First-principles data

Task: estimate the DFT-PBEsol result for the barium strontium lead oxide BaSrPb2O6 (Imm2).
Answer: ΔE_f -1.82 eV/atom

Q: What does DFT-PBEsol give for a (010) slab of tin germanide SnGe5 (Imm2) (hydrogen-terminated film, 12.4 Å thick)?
A: The computed smallest direct gap is 0.505 eV.